DFT results

Compound & System & Functional & Remark & Result \\
\hline
an isolated pair of neutral K and Ru atoms & lowest electronic state found, head-on collision, by centre-of-mass energy & scalar-relativistic ωB97M-V & not checked against measurements & distance of closest approach at 1000 eV 0.571 angstrom; distance of closest approach at 3000 eV 0.3905 angstrom \\
single gas-phase pair of neutral Sc and Te atoms & b = 0 trajectory on the lowest electronic state found, as a function of relative translational energy & scalar-relativistic PBE0 & not checked against measurements & distance of closest approach at 1000 eV 0.608 angstrom; distance of closest approach at 3000 eV 0.4199 angstrom \\
an isolated pair of neutral Cs and Ir atoms & lowest electronic state found, head-on collision, by centre-of-mass energy & scalar-relativistic r2SCAN & not checked against measurements; lacks spin-orbit coupling, which matters here & distance of closest approach at 1 eV 1.976 angstrom; distance of closest approach at 3 eV 1.884 angstrom; distance of closest approach at 10 eV 1.717 angstrom; distance of closest approach at 30 eV 1.517 angstrom; distance of closest approach at 100 eV 1.263 angstrom \\
single gas-phase pair of neutral Br and Y atoms & b = 0 trajectory on the lowest electronic state found, as a function of relative translational energy & scalar-relativistic MP2 & not checked against measurements & distance of closest approach at 1 eV 1.885 angstrom; distance of closest approach at 3 eV 1.822 angstrom; distance of closest approach at 10 eV 1.671 angstrom; distance of closest approach at 30 eV 1.453 angstrom; distance of closest approach at 300 eV 0.876 angstrom; distance of closest approach at 1000 eV 0.626 angstrom \\